formula	system	method	remark	result
N vacancy near the Si3N4/GaN interface, polar faces of GaN	1.4 Å into the amorphous Si3N4 from interface 2, the N face, (000-1), of GaN against Si3N4, at a site bonded to 3 Si	HISS	one site in one model; a metastable level in HSE06; not converged with the cell's size; the same calculation in HSE06 missed its lab check	E(0/-1) − EV, with EV of GaN 2.58 eV
Al2O3/GaN(0001) interface with a nearby nitrogen vacancy	3.5 Å into the GaN from interface 2, the N face, (000-1), of GaN against Al2O3, at a site bonded to 4 Ga	DFT-HSE06	one site in one model; this method missed its lab check	E(+1/-1) − EV, with EV of GaN 3.08 eV; CTL (+1/-1) depth below the GaN CBM 0.13 eV; trap energy ET − EV for the +1/-1 transition, with respect to the a-Al2O3 valence band 4.55 eV; trap level (+1/-1) below EC of a-Al2O3 0.89 eV
SiO2/GaN(1-100) interface with a nearby nitrogen vacancy	4.4 Å into the GaN from interface 2, at a site bonded to 4 Ga	HISS	one site in one model; a metastable level in HSE06; the same calculation in HSE06 missed its lab check	E(+3/+2) − EV, with EV of GaN 0.71 eV; E(+2/+1) − EV, with EV of GaN 0.71 eV